DFT results

formula & symmetry & system & functional & remark & result \\
\hline
Lu2Pt & Pnma & r2SCAN structure, axes b < a < c & HSE06 + Boltzmann transport with a constant relaxation time & the same calculation in r2SCAN missed its lab check on Hall coefficients for a constant mean free path; a component's sign depends on the scattering that is assumed; so anisotropic that a polycrystal's value can lie far from the mean & ordinary weak-field Hall coefficient at 295 K (negative if electron-like) (field along a) -1.38 ×10⁻¹⁰ m³/C; ordinary weak-field Hall coefficient at 295 K (negative if electron-like) (field along b) 5.40 ×10⁻¹⁰ m³/C; ordinary weak-field Hall coefficient at 295 K (negative if electron-like) (field along c) -0.053 ×10⁻¹⁰ m³/C; ordinary weak-field Hall coefficient at 295 K (negative if electron-like) (averaged over directions) 1.32 ×10⁻¹⁰ m³/C \\
gas-phase EI fragmentation pathway SiFClI$_2$ + e⁻ → SiClI$_2$ + F⁺ + 2e⁻ & - & - & CCSD(T)//ωB97X-D3(BJ) & not checked against measurements & thermochemical threshold energy at 0 K 23.66 eV \\
Hf$_{0.5}$Zr$_{0.5}$O$_2$ in the tetragonal P42/nmc structure with Y replacing 6.25% of the cations, charge-balanced by vacancies on 1.56% of the O sites & - & epitaxially strained to the (001) plane of the polar phase at -2% biaxial strain, in its own lowest-energy orientation, single Hf$_{15}$Zr$_{15}$Y$_2$O$_{63}$ SQS & LDA & not checked against measurements & mean optical permittivity 5.34 \\
vacancy-compensated Gd-doped Pca2₁ ZrO$_2$, Gd on 6.25% of cation sites and vacancies on 1.56% of O sites & - & (111) film with ε$_{xx}$ = ε$_{yy}$ = -1% in the film plane, one quasirandom Zr$_{30}$Gd$_2$O$_{63}$ supercell, monodomain, index 1 for the long axis, index 3 for the polarization direction relative to fluorite & GGA-PBEsol & not checked against measurements & piezoelectric constant e31 -0.20 C/m²; piezoelectric constant e32 -1.54 C/m²; piezoelectric constant e15 0.01 C/m²; piezoelectric constant e24 0.97 C/m² \\